[r²SCAN] orthorhombic RuRh5Pt6 (space group #71): Ru 4d projected DOS at the Fermi level (states/eV per Ru atom) = 1.30, Rh 4d projected DOS at the Fermi level (states/eV per Rh atom) = 1.47, Pt 5d projected DOS at the Fermi level (states/eV per Pt atom) = 1.09